compound & system & theory & remark & Ni 2p3/2 core-level binding energy (CLBE, Fermi-level reference, aligned to one measured peak) [eV] \\
\hline
bare Pnma-NiSi(010) (shortest cell edge along b) & surface Ni atom (bonded to 4 Si, and to 2 C of the adsorbate; 0.2 Å above the adsorbate-free surface's top heavy atom) beside intact adsorbed aniline, coverage = 0.89/nm2 & RPBE ΔSCF on r2SCAN+rVV10 geometries & its lab check passed, but had no case like this; the thin slab distorts; the surface is metastable, as it has a lower form; its calibration, in a metal, may not carry over & 853.13 \\